Within r²SCAN, Sr5In4Al (space group P4/mmm) is found to have a mean Bader atomic volume of strontium of 21.8 Å3, a mean Bader atomic volume of indium of 44.5 Å3 and a mean Bader atomic volume of aluminum of 41.5 Å3. Within r²SCAN+rVV10, RbSnBr2F (space group P21/m) is found to have a mean Bader atomic volume of rubidium of 26.6 Å3, a mean Bader atomic volume of tin of 22.5 Å3, a mean Bader atomic volume of bromine of 37.6 Å3 and a mean Bader atomic volume of fluorine of 16.5 Å3. silver metagermanate (space group P212121) was studied in r²SCAN, where its mean Bader atomic volume of silver equals 18.9 Å3, its mean Bader atomic volume of germanium equals 7.8 Å3 and its mean Bader atomic volume of oxygen equals 13.4 Å3. VMn3Ni12 (space group P4/mmm) was studied in r²SCAN, where its mean Bader atomic volume of vanadium equals 9.0 Å3, its mean Bader atomic volume of manganese equals 10.1 Å3 and its mean Bader atomic volume of nickel equals 11.5 Å3. Within r²SCAN+rVV10, C13H14MnNO3 (space group C2) is found to have a mean Bader atomic volume of nitrogen of 10.7 Å3, a mean Bader atomic volume of hydrogen of 6.1 Å3, a mean Bader atomic volume of manganese of 8.8 Å3, a mean Bader atomic volume of carbon of 9.4 Å3 and a mean Bader atomic volume of oxygen of 18.9 Å3. Within r²SCAN+rVV10, W3MoSe6S2 (space group P3m1) is found to have a mean Bader atomic volume of tungsten of 13.8 Å3, a mean Bader atomic volume of molybdenum of 13.6 Å3, a mean Bader atomic volume of selenium of 23.5 Å3 and a mean Bader atomic volume of sulfur of 21.8 Å3. CsNaAg2Po2 (space group P-3m1) was studied in r²SCAN+rVV10, where its mean Bader atomic volume of cesium equals 41.0 Å3, its mean Bader atomic volume of sodium equals 9.4 Å3, its mean Bader atomic volume of silver equals 26.3 Å3 and its mean Bader atomic volume of polonium equals 45.0 Å3. YSc3Mg4 (space group P4/mmm) was studied in r²SCAN, where its mean Bader atomic volume of yttrium equals 22.8 Å3, its mean Bader atomic volume of scandium equals 18.9 Å3 and its mean Bader atomic volume of magnesium equals 28.9 Å3. NaLaSiO4 (space group Pnma) was studied in r²SCAN, where its mean Bader atomic volume of sodium equals 9.1 Å3, its mean Bader atomic volume of lanthanum equals 17.7 Å3, its mean Bader atomic volume of silicon equals 2.8 Å3 and its mean Bader atomic volume of oxygen equals 15.9 Å3. La2SiBC (space group P21/m) was studied in r²SCAN, where its mean Bader atomic volume of lanthanum equals 22.5 Å3, its mean Bader atomic volume of silicon equals 26.3 Å3, its mean Bader atomic volume of boron equals 10.9 Å3 and its mean Bader atomic volume of carbon equals 17.2 Å3. Ni(NH3)2C2O4 (space group C2/c) was studied in r²SCAN+U+rVV10, where its mean Bader atomic volume of nickel equals 9.3 Å3, its mean Bader atomic volume of carbon equals 5.3 Å3, its mean Bader atomic volume of oxygen equals 15.8 Å3, its mean Bader atomic volume of nitrogen equals 16.2 Å3 and its mean Bader atomic volume of hydrogen equals 3.6 Å3. Y2Ni3IrP4 (space group P-4m2) was studied in r²SCAN, where its mean Bader atomic volume of yttrium equals 13.9 Å3, its mean Bader atomic volume of nickel equals 11.8 Å3, its mean Bader atomic volume of iridium equals 18.9 Å3 and its mean Bader atomic volume of phosphorus equals 16.0 Å3. LaRu2Al10 (space group Cmcm) was studied in r²SCAN, where its mean Bader atomic volume of lanthanum equals 21.1 Å3, its mean Bader atomic volume of ruthenium equals 35.5 Å3 and its mean Bader atomic volume of aluminum equals 12.3 Å3. Tl3Bi3TiSe8 (space group R-3m) was studied in r²SCAN+rVV10, where its mean Bader atomic volume of thallium equals 30.8 Å3, its mean Bader atomic volume of bismuth equals 23.8 Å3, its mean Bader atomic volume of titanium equals 10.3 Å3 and its mean Bader atomic volume of selenium equals 32.5 Å3. Within r²SCAN, NaY3F10 (space group Fm-3m) is found to have a mean Bader atomic volume of sodium of 11.2 Å3, a mean Bader atomic volume of yttrium of 11.6 Å3 and a mean Bader atomic volume of fluorine of 14.3 Å3. Within r²SCAN, ScZr2NiIr2Al3 (space group Amm2) is found to have a mean Bader atomic volume of scandium of 10.5 Å3, a mean Bader atomic volume of zirconium of 13.4 Å3, a mean Bader atomic volume of nickel of 25.5 Å3, a mean Bader atomic volume of iridium of 29.4 Å3 and a mean Bader atomic volume of aluminum of 9.6 Å3. Within r²SCAN+rVV10, Cs2PdBi2 (space group Cmcm) is found to have a mean Bader atomic volume of cesium of 40.4 Å3, a mean Bader atomic volume of palladium of 24.9 Å3 and a mean Bader atomic volume of bismuth of 46.8 Å3. TaNb2W3Mo6 (space group Immm) was studied in r²SCAN, where its mean Bader atomic volume of tantalum equals 14.7 Å3, its mean Bader atomic volume of niobium equals 14.0 Å3, its mean Bader atomic volume of tungsten equals 17.8 Å3 and its mean Bader atomic volume of molybdenum equals 16.4 Å3. Within r²SCAN, Y2CoZn (space group P21/m) is found to have a mean Bader atomic volume of yttrium of 18.1 Å3, a mean Bader atomic volume of cobalt of 26.4 Å3 and a mean Bader atomic volume of zinc of 25.2 Å3. Ni2In-type ytterbium dihydride was studied in r²SCAN, where its mean Bader atomic volume of ytterbium equals 15.3 Å3 and its mean Bader atomic volume of hydrogen equals 8.0 Å3. K2Mg(CO3)2 (space group R-3m) was studied in r²SCAN, where its mean Bader atomic volume of potassium equals 17.0 Å3, its mean Bader atomic volume of magnesium equals 4.7 Å3, its mean Bader atomic volume of carbon equals 3.2 Å3 and its mean Bader atomic volume of oxygen equals 14.4 Å3. Within r²SCAN, K5NbO5 (space group C2/c) is found to have a mean Bader atomic volume of potassium of 19.8 Å3, a mean Bader atomic volume of niobium of 10.8 Å3 and a mean Bader atomic volume of oxygen of 18.2 Å3. Y5Rh2In4 (space group Pbam) was studied in r²SCAN, where its mean Bader atomic volume of yttrium equals 17.0 Å3, its mean Bader atomic volume of rhodium equals 26.3 Å3 and its mean Bader atomic volume of indium equals 31.7 Å3. Within r²SCAN, Mg8Ir2Bi3 (space group Cmmm) is found to have a mean Bader atomic volume of magnesium of 7.7 Å3, a mean Bader atomic volume of iridium of 51.9 Å3 and a mean Bader atomic volume of bismuth of 44.4 Å3. ZrMnSi (space group P-62m) was studied in r²SCAN, where its mean Bader atomic volume of zirconium equals 14.4 Å3, its mean Bader atomic volume of manganese equals 14.0 Å3 and its mean Bader atomic volume of silicon equals 20.4 Å3. TiIrTe4 (space group P2/m) was studied in r²SCAN+rVV10, where its mean Bader atomic volume of titanium equals 10.8 Å3, its mean Bader atomic volume of iridium equals 19.7 Å3 and its mean Bader atomic volume of tellurium equals 32.6 Å3. Within r²SCAN, Sc3AsOS (space group P21/m) is found to have a mean Bader atomic volume of scandium of 12.4 Å3, a mean Bader atomic volume of arsenic of 33.4 Å3, a mean Bader atomic volume of oxygen of 12.4 Å3 and a mean Bader atomic volume of sulfur of 27.0 Å3. SO2 (space group Aea2) was studied in r²SCAN+rVV10, where its mean Bader atomic volume of sulfur equals 13.9 Å3 and its mean Bader atomic volume of oxygen equals 18.1 Å3. Na3In3SnS8 (space group R-3m) was studied in r²SCAN, where its mean Bader atomic volume of sodium equals 9.5 Å3, its mean Bader atomic volume of indium equals 15.0 Å3, its mean Bader atomic volume of tin equals 14.5 Å3 and its mean Bader atomic volume of sulfur equals 30.5 Å3. Within r²SCAN, BaSr2Pt2 (space group P4/mbm) is found to have a mean Bader atomic volume of barium of 34.4 Å3, a mean Bader atomic volume of strontium of 21.1 Å3 and a mean Bader atomic volume of platinum of 36.8 Å3. Na2NiMn2O6 (space group C2/m) was studied in r²SCAN+U, where its mean Bader atomic volume of sodium equals 8.0 Å3, its mean Bader atomic volume of nickel equals 8.7 Å3, its mean Bader atomic volume of manganese equals 6.7 Å3 and its mean Bader atomic volume of oxygen equals 13.3 Å3. Rb2TlBr5 (space group I4mm) was studied in r²SCAN+rVV10, where its mean Bader atomic volume of rubidium equals 30.9 Å3, its mean Bader atomic volume of thallium equals 21.7 Å3 and its mean Bader atomic volume of bromine equals 40.6 Å3.